r2SCAN+rVV10 predicts that the etch step *AuF2 + *F → AuF3(g) (the Au is an adatom, and takes F from the terrace) on (111) surface of gold carrying 7.7 F per nm² on the terrace (surface unit cell of 1.16 nm²) (remark: a structure isn't fully relaxed) has a gold-fluorine distance in the transition-state geometry, for the bond that forms of 2.04 Å, a gold-fluorine distance in the transition-state geometry, for the bond that breaks of 3.03 Å and a ν_imag of the transition state (lower bound) of 90 cm^-1.